compound; symmetry; system; functional; remark; result
amorphous Al2O3 with 7.2 OH/nm²; -; thiophene adsorbed, in-plane cell area 1.11 nm²; optB88-vdW//r²SCAN+rVV10; "not checked against measurements; includes a surface proton's move; one patch of a glass that a learned potential made; the slab has a lower form"; molecular E_ads, negative for exothermic adsorption -0.80 eV
Ga-vacancy defect near the interface of a pseudomorphically strained Al0.5Ga0.5N epilayer on GaN(0001); -; 6.0 Å into Al0.5Ga0.5N from interface 2, N-face GaN (000-1) / Al0.5Ga0.5N, 4-fold N coordination; HSE; "one site in one model; the defect moves or rebonds away from this site; includes a wider rearrangement of the stack; not converged with the cell's size; this method missed its lab check"; effective Hubbard correlation energy U of the defect at charge +3 1.01 eV
TiSi2; Fddd; off-center O on Ti's site, with a the shortest axis and c the longest; PBEsol + defect scattering theory; not checked against measurements; direction-averaged residual resistivity per atomic percent in the dilute limit 27.0 μΩ cm per at.%
Ga2O3 with an amorphous structure; -; "H atom (neighbours Ga at 1.61 Å (which has 4 O), Ga at 1.76 Å (3 O); nearest O at 2.55 and 2.56 Å) at an O vacancy holding one H (charge 0; as H on metal; the missing O was bonded to 3 Ga; nearest metals Ga at 1.7 Å, Ga at 1.8 Å, Ga at 2.1 Å, Ga at 3.4 Å and Ga at 3.4 Å)"; LAK on r²SCAN geometries; "a learned potential made the glass; this form is never the stable one in HSE06"; s-projected atomic spin population (PAW sphere) 0.029 electrons
W(110) (clean surface); -; "(cyclopentadienyl)tris(dimethylamido)hafnium adsorbed on a full inhibitor layer of butyl(dimethylamino)dimethylsilane (bound by SiMe2(nBu)(NMe2) → SiC8H20N* + ½ H2; 2.0 per nm²), less one molecule per cell,, in-plane cell area 1.48 nm²"; r²SCAN+rVV10; "not checked against measurements; it binds more strongly between the inhibitors"; molecular E_ads, negative for exothermic adsorption -0.98 eV
rutile TiO2 with 1 Zr for Ti in 8 formula units; -; (110) film at 0% biaxial strain, space group C2/m; r²SCAN+rVV10; "not checked against measurements; for one orientation of the dopants"; "O contribution to the valence band maximum 0.98; proportion of the conduction band edge derived from titanium states 0.95"
rutile germanium dioxide; -; Ge-site Al; HSE; "the host's gap may be too narrow; not checked against measurements"; "transition level ε(-/0) measured from the VBM 0.24 eV; transition level ε(-/0) measured down from the CBM 3.57 eV"
the transition state of the gas-phase reaction Hf(CH3O)3Cp + Si(NH2)4 → Hf(CH3O)2(NH2)Cp + Si(NH2)3(OCH3); -; "singlet path, step 2 of 2; second reactant: a molecular model of an amino group; surface modeled: silicon nitride"; ωB97X-D3(BJ); another of the model's groups binds in the highest saddle, which may lie too low; "r(Si–O) for the bond made in the reaction 1.67 Å; Si-O Mayer bond order (bond formed by the reaction) 0.96"